First-principles data

compound	space group	method	formation energy per atom [eV per atom]
Ti3NiBi2Pb2O12	P1, #1	r2SCAN+U	-2.23